BaClF5 in I4/mcm, No. 140
functional: DFT-r2SCAN
formation energy: -2.1 eV per atom

RbNbO3 in Fd-3m
functional: DFT-r2SCAN
shear modulus: 88 GPa
Young's modulus: 217 GPa

InWN3 in P2_1, No. 4
functional: DFT-r2SCAN
volume: 19 Å³ per atom

Bi2FeO5 in Pmc2_1, No. 26
functional: r2SCAN+U
remark: the magnetic order is undecided
net magnetic moment: 0.3 μB per atom

Bi2Mg8Te5 in P3m1, (11-20) surface
functional: r2SCAN+rVV10
ionization potential: 4.9 eV

CrRu4Ga2Al in I4/mmm, No. 139, (114) facet
functional: DFT-r2SCAN
surface energy: 2.2 J/m²

NiSc2O4 in P4122
functional: r2SCAN+U
formation energy: -3.1 eV per atom

MnNi2 in Immm
functional: DFT-r2SCAN
energy above competing phases: 105 meV/atom
states at Fermi level: 0.90 per eV per atom

Sr2SnWO6 in P-1, No. 2
functional: r2SCAN+rVV10
net magnetic moment: 0.0 μB per atom

CaTiP2O6 in P-1, No. 2
functional: r2SCAN+U
formation energy: -2.8 eV per atom

V2Pd2Pt in Immm, No. 71
functional: DFT-r2SCAN
shear modulus: 91 GPa
Young's modulus: 235 GPa

GaGe3N5 in Pm, No. 6
functional: DFT-r2SCAN
computed band gap: 1.5 eV

LiMn2Ti2VO8 in P43212
functional: r2SCAN+U
volume: 11 Å³ per atom

BaY2Mg2C3 in P4mm, No. 99
functional: DFT-r2SCAN
remark: the magnetic order is undecided
largest atomic moment: 0.08 μB
magnetisation: 0.01 T
size of the spin polarisation at Fermi level: 5 %

Y2Pt2Te5 in R-3, No. 148
functional: r2SCAN+rVV10
density: 7.32 g/cm³
energy above competing phases: 88 meV/atom
cohesive energy: 4.74 eV/atom
states at Fermi level: 0.26 per eV per atom

ZrWMoO7 in P2_1, No. 4
functional: r2SCAN+rVV10
density: 6.81 g/cm³
energy above competing phases: 32 meV/atom
cohesive energy: 6.72 eV/atom
states at Fermi level: 0.06 per eV per atom